First-principles data

CoSnH3 (Cmcm) by PBE (remark: doubtful: it includes the strain energy of another functional's geometry) -> E$_f$ 0.28 eV/atom
ordered Ge$_{0.3}$Si$_{0.7}$ (#8), (100) biaxial strain, ε = -2% by Tersoff (force field) -> elastic strain energy 10.04 meV per atom, mean in-plane stress (negative in compression) -3.959 GPa